Compound  Space group  Case  Method  Remark  Result
Tl3In5S4  P3m1  -  DFT-PBEsol  -  DOS near E_F (about ±0.4 eV) 0.267 states/eV per atom; highest phonon frequency at q = 0 for the cell used in the calculation 211.7 1/cm; ΔE_mix vs. P-3m1 In2S and P-3m1 Tl2S -4.422 meV atom⁻¹
VCuAl2 intermetallic  P4/mmm  -  WC  -  DOS near E_F (about ±0.2 eV) 0.408 states/eV per atom; average Fermi velocity 3.767 10⁵ m/s
rubidium gold chloride (Rb2AuCl)  Cmcm  uniaxial strain ε = +2.4% along [010]  DFT (LDA)  -  computed E_g (direct) 0.394 eV
barium nickel germanide (Ba2NiGe)  R3m  lattice fixed to that of Ba2PdGe  PBEsol+DMFT  -  largest long-lived d-shell local moment in the paramagnetic state 0.114 Bohr magnetons; instantaneous d-shell moment (maximum over sites) 0.937 Bohr magnetons; mass enhancement factor 1.175
iron cobalt germanide (Fe2CoGe)  P4/mmm  (100) in-plane biaxial strain of +1%  PET-OMat-S (machine-learned potential)  without LO-TO splitting  highest Γ-point phonon frequency 277 1/cm
SrMgSn3 intermetallic  I-4m2  -  revTPSS  -  V/N 29 Å³/atom
mercury zinc sulfide (Hg2Zn3S5)  R3m  uniaxial strain ε = -1% along [11-20]  PBE0  -  computed VBM–CBM gap 2.2 eV
BAl2P2As  P3m1  -  DFT-r2SCAN  -  effective mass of electrons 0.20 m0
InAlB2Sb3P  Pmm2  -  DFT-HSE06  -  computed VBM–CBM gap 0.0 eV
lead tin telluride (Pb3SnTe4)  C2/m  -  LAK  -  enthalpy of formation -0.4 eV/atom
zinc cadmium phosphide (ZnCdP4)  Pc  -  PBEsol+D3(BJ)  -  V/N 21 Å³/atom
Hg4CdSeTe4  R3m  -  DFT-r2SCAN  without LO-TO splitting  highest Γ-point phonon frequency 159 1/cm
AgGa3As2S2  P-4m2  -  BLYP  -  G_H 27.39 GPa; E_VRH 69.28 GPa; elastic stiffness c11 94.26 GPa; elastic stiffness c12 17.46 GPa; elastic stiffness c13 35.79 GPa; elastic stiffness c33 74.69 GPa
mercury zinc cadmium selenide (HgZnCdSe3)  Cc  uniaxial strain ε = +2% along [010]  DFT-HSE06  -  computed E_g (direct) 1.032 eV; strain-induced change in total energy 1.860 meV atom⁻¹; uniaxial stress σ (positive in tension) 1.107 GPa
BaCaBiTaO6  R3  -  MACE-MPA-0+D3(BJ) (machine-learned potential)  -  G_H 50.00 GPa; E_VRH 131.1 GPa; elastic stiffness c11 211.3 GPa; elastic stiffness c12 102.1 GPa; elastic stiffness c13 71.34 GPa; elastic stiffness c33 154.0 GPa
BiInSb2S6  Cm  -  vdW-DF3-opt1  -  V/N 24 Å³/atom